First-principles data

crystal & symmetry & method & remark & result \\
\hline
orthorhombic Y$_{3}$MnO$_{7}$ & C222$_{1}$, no. 20 & r2SCAN+U and HSE06 & signs depend on the cell's orientation & piezoelectric constant d14 -0.8 pC/N; piezoelectric constant d25 -0.7 pC/N; piezoelectric constant d36 -2.1 pC/N \\
tetragonal CaAg$_{2}$F$_{8}$ & I422, no. 97 & r2SCAN & signs depend on the cell's orientation & piezoelectric constant d14 -1.7 pC/N \\
Ba2Ti11O24 & P1 & r2SCAN & signs depend on the cell's orientation & piezoelectric constant d21 1.8 pC/N; piezoelectric constant d22 -2.6 pC/N; piezoelectric constant d23 -0.2 pC/N; piezoelectric constant d24 -2.7 pC/N; piezoelectric constant d25 -3.3 pC/N; piezoelectric constant d26 7.9 pC/N \\
triclinic CaCo$_{3}$(CO$_{3}$)$_{4}$ & P1, no. 1 & r2SCAN+U and HSE06 & signs depend on the cell's orientation & piezoelectric constant d21 -0.5 pC/N; piezoelectric constant d22 2.8 pC/N; piezoelectric constant d23 -1.9 pC/N; piezoelectric constant d24 -10.7 pC/N; piezoelectric constant d25 9.3 pC/N; piezoelectric constant d26 7.2 pC/N \\
Cu2HgSiSe2S2 & Fmm2 & r2SCAN & signs depend on the cell's orientation & piezoelectric constant d15 -19.1 pC/N; piezoelectric constant d24 11.8 pC/N; piezoelectric constant d31 1.9 pC/N; piezoelectric constant d32 1.8 pC/N; piezoelectric constant d33 -0.8 pC/N \\
monoclinic Zn$_{2}$Sn$_{2}$Sb$_{3}$P & C2, no. 5 & r2SCAN+rVV10 and r2SCAN & signs depend on the cell's orientation & piezoelectric constant d14 -1.2 pC/N; piezoelectric constant d16 2.4 pC/N; piezoelectric constant d21 1.1 pC/N; piezoelectric constant d22 0.1 pC/N; piezoelectric constant d23 -0.1 pC/N; piezoelectric constant d25 -2.4 pC/N \\
cubic Ag$_{4}$(SO$_{4}$)Te & P2$_{1}$3, no. 198 & r2SCAN & signs depend on the cell's orientation & piezoelectric constant d14 -2.8 pC/N \\
monoclinic NbV$_{3}$O$_{8}$ & Cm, no. 8 & r2SCAN+U and HSE06 & signs depend on the cell's orientation & piezoelectric constant d11 4.9 pC/N; piezoelectric constant d12 -0.8 pC/N; piezoelectric constant d13 -2.2 pC/N; piezoelectric constant d15 0.0 pC/N; piezoelectric constant d24 1.2 pC/N; piezoelectric constant d26 -2.5 pC/N \\
orthorhombic Al$_{2}$Se$_{2}$S & Imm2, no. 44 & r2SCAN+rVV10 and r2SCAN & signs depend on the cell's orientation & piezoelectric constant d15 4.9 pC/N; piezoelectric constant d24 10.4 pC/N; piezoelectric constant d31 0.6 pC/N; piezoelectric constant d32 1.2 pC/N; piezoelectric constant d33 -0.8 pC/N \\
BaCu2GeS4 & P3121 & r2SCAN & signs depend on the cell's orientation & piezoelectric constant d11 1.0 pC/N; piezoelectric constant d14 -1.2 pC/N \\
triclinic Mn$_{2}$GaCrO$_{6}$ & P1, no. 1 & r2SCAN+U and HSE06 & signs depend on the cell's orientation & piezoelectric constant d11 0.4 pC/N; piezoelectric constant d12 -1.1 pC/N; piezoelectric constant d13 0.0 pC/N; piezoelectric constant d14 1.6 pC/N; piezoelectric constant d15 -3.3 pC/N; piezoelectric constant d16 1.2 pC/N \\
Ba2LuInSe5 & Cmc21 & r2SCAN+rVV10 and r2SCAN & signs depend on the cell's orientation & piezoelectric constant d15 1.3 pC/N; piezoelectric constant d24 5.3 pC/N; piezoelectric constant d31 -1.1 pC/N; piezoelectric constant d32 5.3 pC/N; piezoelectric constant d33 -0.3 pC/N \\
trigonal Ba$_{3}$Ge$_{6}$O$_{9}$N$_{4}$ & P3, no. 143 & r2SCAN & signs depend on the cell's orientation & piezoelectric constant d11 0.4 pC/N; piezoelectric constant d14 1.7 pC/N; piezoelectric constant d15 6.5 pC/N; piezoelectric constant d22 0.6 pC/N; piezoelectric constant d31 1.8 pC/N; piezoelectric constant d33 -4.0 pC/N \\
NbIrSn & F-43m & r2SCAN & signs depend on the cell's orientation & piezoelectric constant d14 -12.1 pC/N \\
SrZrGe2O7 & C2 & r2SCAN & signs depend on the cell's orientation & piezoelectric constant d14 6.8 pC/N; piezoelectric constant d16 4.5 pC/N; piezoelectric constant d21 1.1 pC/N; piezoelectric constant d22 -2.6 pC/N; piezoelectric constant d23 -1.5 pC/N; piezoelectric constant d25 2.9 pC/N \\
triclinic BaGeB$_{2}$Se$_{6}$ & P1, no. 1 & r2SCAN & signs depend on the cell's orientation & piezoelectric constant d21 0.6 pC/N; piezoelectric constant d22 -0.1 pC/N; piezoelectric constant d23 -0.5 pC/N; piezoelectric constant d24 15.7 pC/N; piezoelectric constant d25 -0.1 pC/N; piezoelectric constant d26 -25.1 pC/N \\
tetragonal AgMn$_{2}$InSe$_{4}$ & I$\bar{4}$2m, no. 121 & r2SCAN+rVV10 and HSE06 & signs depend on the cell's orientation & piezoelectric constant d14 -10.0 pC/N; piezoelectric constant d36 -7.9 pC/N \\
orthorhombic Na$_{2}$ZnSi$_{2}$O$_{6}$ & Fdd2, no. 43 & r2SCAN & signs depend on the cell's orientation & piezoelectric constant d15 -5.3 pC/N; piezoelectric constant d24 9.6 pC/N; piezoelectric constant d31 -8.1 pC/N; piezoelectric constant d32 10.8 pC/N; piezoelectric constant d33 2.5 pC/N \\
CaZr(AsO4)2 & I-4m2 & r2SCAN & signs depend on the cell's orientation & piezoelectric constant d15 6.6 pC/N; piezoelectric constant d31 0.9 pC/N \\
tetragonal AgGaSnSe$_{4}$ & I$\bar{4}$, no. 82 & r2SCAN+rVV10 and r2SCAN & signs depend on the cell's orientation & piezoelectric constant d14 7.1 pC/N; piezoelectric constant d15 0.6 pC/N; piezoelectric constant d31 3.7 pC/N; piezoelectric constant d36 10.8 pC/N \\
IrPTe & P213 & r2SCAN & signs depend on the cell's orientation & piezoelectric constant d14 1.8 pC/N \\
Sr2Al2O5 & Ima2 & r2SCAN & signs depend on the cell's orientation & piezoelectric constant d15 -12.3 pC/N; piezoelectric constant d24 -1.4 pC/N; piezoelectric constant d31 -6.3 pC/N; piezoelectric constant d32 1.6 pC/N; piezoelectric constant d33 3.2 pC/N \\
triclinic MnAl$_{2}$SeS$_{3}$ & P1, no. 1 & r2SCAN and HSE06 & signs depend on the cell's orientation & piezoelectric constant d11 -0.2 pC/N; piezoelectric constant d12 0.4 pC/N; piezoelectric constant d13 -0.3 pC/N; piezoelectric constant d14 3.7 pC/N; piezoelectric constant d15 -0.6 pC/N; piezoelectric constant d16 0.2 pC/N \\
triclinic Mg$_{2}$MnVO$_{6}$ & P1, no. 1 & r2SCAN+U and HSE06 & signs depend on the cell's orientation & piezoelectric constant d31 1.4 pC/N; piezoelectric constant d32 -1.7 pC/N; piezoelectric constant d33 -8.5 pC/N; piezoelectric constant d34 -2.8 pC/N; piezoelectric constant d35 1.1 pC/N; piezoelectric constant d36 3.0 pC/N \\